compound & symmetry & theory & DOS near E$_F$ (about ±0.2 eV) [states/eV per atom] & avg. Fermi velocity v$_F$ [10⁵ m/s] \\
\hline
AuGa2 & Fm-3m & GGA-PBEsol & 0.327 & 11.24 \\
C$_2$TaZr & #166 & GGA-PBE & 0.293 & 7.151 \\